When Fe cluster with 4 atoms on Rh(111) (most stable three-dimensional or standing geometry) is calculated with DFT (PBEsol), the smallest Fe-Fe separation within the cluster is 2.26 Å, the shortest adsorbate–Rh(surface) distance is 2.44 Å, the sum of the Bader charges of the cluster atoms is 1.05 e, the net spin magnetisation of the cluster by Hirshfeld partitioning is 12.0 μ_B and the metal–support adhesion energy of the whole cluster, with the free cluster held in its adsorbed shape (positive if bound) is 9.37 eV.